Formula  Symmetry  System  Theory  Result
Al₂PSb  R3m  (112̄0) surface plane, 10.3 Å thick layer  DFT-PBEsol  E_vac − E_CBM 4.6 eV
CsInBr2  C2/c  neutral Br vacancy, 32-atom cell  DFT-r2SCAN  average outward breathing displacement of the defect's nearest neighbours -0.322 Å; maximum change in position of a host atom 1.309 Å